DFT results

crystal & space group & method & remark & result \\
\hline
FeWSi & Pnma & r2SCAN & - & current spin polarization along the optimal direction 11 %; largest altermagnetic splitting between spin-up and spin-down bands 0.50 eV; mean altermagnetic spin-splitting energy ⟨ΔE⟩ 0.078 eV; E(lowest non-altermagnetic order) − E(lowest altermagnetic order) 9.2 meV per magnetic atom \\
MoSc$_3$N$_4$ & C2 & r2SCAN & not an altermagnet & current spin polarization along the optimal direction 0.00 %; largest altermagnetic splitting between spin-up and spin-down bands 0.00 eV; mean altermagnetic spin-splitting energy ⟨ΔE⟩ 0.000 eV \\
Fe$_2$O$_5$As & C2/m & r²SCAN+U & not an altermagnet & current spin polarization along the optimal direction 0.00 %; largest altermagnetic splitting between spin-up and spin-down bands 0.00 eV; mean altermagnetic spin-splitting energy ⟨ΔE⟩ 0.000 eV \\
PtCu$_2$O$_4$ & C2/m & r²SCAN+U & not an altermagnet, but too close in energy to one to be ranked & current spin polarization along the optimal direction 0.00 %; largest altermagnetic splitting between spin-up and spin-down bands 0.00 eV; mean altermagnetic spin-splitting energy ⟨ΔE⟩ 0.000 eV \\
Ta$_2$FeMnSr$_2$Ba$_2$O$_{12}$ & C2/m & r2SCAN & not an altermagnet & current spin polarization along the optimal direction 0.00 %; largest altermagnetic splitting between spin-up and spin-down bands 0.00 eV; mean altermagnetic spin-splitting energy ⟨ΔE⟩ 0.000 eV \\
CrNb2O6 & P42/mnm & r²SCAN+U & - & current spin polarization along the optimal direction 0.00 %; largest altermagnetic splitting between spin-up and spin-down bands 0.00 eV; mean altermagnetic spin-splitting energy ⟨ΔE⟩ 0.000 eV; E(lowest non-altermagnetic order) − E(lowest altermagnetic order) -1.4 meV per magnetic atom \\
paramelaconite (Cu$_4$O$_3$) & - & r2SCAN & - & current spin polarization along the optimal direction 0.00 %; largest altermagnetic splitting between spin-up and spin-down bands 0.00 eV; mean altermagnetic spin-splitting energy ⟨ΔE⟩ 0.000 eV; E(lowest non-altermagnetic order) − E(lowest altermagnetic order) -8.8 meV per magnetic atom \\
NiGd$_2$O$_4$ & I4/mmm & r²SCAN+U & not an altermagnet & current spin polarization along the optimal direction 0.00 %; largest altermagnetic splitting between spin-up and spin-down bands 0.00 eV; mean altermagnetic spin-splitting energy ⟨ΔE⟩ 0.000 eV \\
Mg2Cr3VS8 & R-3m & r2SCAN & not an altermagnet & current spin polarization along the optimal direction 0.00 %; largest altermagnetic splitting between spin-up and spin-down bands 0.00 eV; mean altermagnetic spin-splitting energy ⟨ΔE⟩ 0.000 eV \\
Nb2MnCoSi2 & Pmc21 & r2SCAN & not an altermagnet & current spin polarization along the optimal direction 0.00 %; largest altermagnetic splitting between spin-up and spin-down bands 0.00 eV; mean altermagnetic spin-splitting energy ⟨ΔE⟩ 0.000 eV \\
ZnFeVO4 & Imma & r²SCAN+U & not an altermagnet & current spin polarization along the optimal direction 0.00 %; largest altermagnetic splitting between spin-up and spin-down bands 0.00 eV; mean altermagnetic spin-splitting energy ⟨ΔE⟩ 0.000 eV \\
Ni$_2$Te$_3$O$_8$ & C2/c & r²SCAN+U & - & current spin polarization along the optimal direction 0.00 %; largest altermagnetic splitting between spin-up and spin-down bands 0.00 eV; mean altermagnetic spin-splitting energy ⟨ΔE⟩ 0.000 eV; E(lowest non-altermagnetic order) − E(lowest altermagnetic order) -4.9 meV per magnetic atom \\
TiCoO$_4$ & I4$_1$md & r²SCAN+U & not an altermagnet & current spin polarization along the optimal direction 0.00 %; largest altermagnetic splitting between spin-up and spin-down bands 0.00 eV; mean altermagnetic spin-splitting energy ⟨ΔE⟩ 0.000 eV \\
FeNdC$_2$ & Cc & r2SCAN & - & current spin polarization along the optimal direction 34 %; largest altermagnetic splitting between spin-up and spin-down bands 0.84 eV; mean altermagnetic spin-splitting energy ⟨ΔE⟩ 0.170 eV; E(lowest non-altermagnetic order) − E(lowest altermagnetic order) 11.2 meV per magnetic atom \\
V$_5$Sr$_3$O$_{12}$ & Ia$\bar{3}$d & r²SCAN+U & not an altermagnet & current spin polarization along the optimal direction 0.00 %; largest altermagnetic splitting between spin-up and spin-down bands 0.00 eV; mean altermagnetic spin-splitting energy ⟨ΔE⟩ 0.000 eV \\
RuFeLaSrO$_6$ & P2$_1$ & r2SCAN & - & current spin polarization along the optimal direction 0.00 %; largest altermagnetic splitting between spin-up and spin-down bands 0.00 eV; mean altermagnetic spin-splitting energy ⟨ΔE⟩ 0.000 eV; E(lowest non-altermagnetic order) − E(lowest altermagnetic order) -11.1 meV per magnetic atom \\
beta-manganese(IV) oxide & P4$_2$/mnm & r2SCAN & - & current spin polarization along the optimal direction 0.00 %; largest altermagnetic splitting between spin-up and spin-down bands 0.00 eV; mean altermagnetic spin-splitting energy ⟨ΔE⟩ 0.000 eV; E(lowest non-altermagnetic order) − E(lowest altermagnetic order) -2.4 meV per magnetic atom \\
MnCeCl$_6$ & P4$_2$nm & r²SCAN+U & not an altermagnet & current spin polarization along the optimal direction 0.00 %; largest altermagnetic splitting between spin-up and spin-down bands 0.00 eV; mean altermagnetic spin-splitting energy ⟨ΔE⟩ 0.000 eV \\
Ti$_2$FeO$_6$ & P4$_2$/mnm & r²SCAN+U & not an altermagnet & current spin polarization along the optimal direction 0.00 %; largest altermagnetic splitting between spin-up and spin-down bands 0.00 eV; mean altermagnetic spin-splitting energy ⟨ΔE⟩ 0.000 eV \\
copper(II) titanate & Cc & r²SCAN+U & not an altermagnet & current spin polarization along the optimal direction 0.00 %; largest altermagnetic splitting between spin-up and spin-down bands 0.00 eV; mean altermagnetic spin-splitting energy ⟨ΔE⟩ 0.000 eV \\
Mn$_6$CN$_2$ & Pnnm & r²SCAN+rVV10 & - & current spin polarization along the optimal direction 17 % \\
CoSrP & I4$_1$md & r2SCAN & not an altermagnet & current spin polarization along the optimal direction 0.00 %; largest altermagnetic splitting between spin-up and spin-down bands 0.00 eV; mean altermagnetic spin-splitting energy ⟨ΔE⟩ 0.000 eV \\